r2SCAN+D3(BJ) run on trigonal ordered MoReS3.5Se0.5 (space group P3m1), at a pressure of 2 GPa finished: density of electronic states g(E) within roughly 0.4 eV on either side of the Fermi level = 0.472 states/eV per atom
r2SCAN+SOC run on monoclinic Au3Ni4In2 (space group C2/m), biaxially strained by +1% in the (001) plane finished: density of electronic states g(E) within roughly 0.2 eV on either side of the Fermi level = 0.541 states/eV per atom